{"formula": "tetragonal lead titanium oxide", "case": "substitutional iron impurity at the lead site, on 1 of 8 sublattice sites", "xc": "DFT (r2SCAN)", "remark": "doubtful: the run may have ended in a false, metastable or unconverged electronic or spin state", "substitution energy [eV]": 1.58}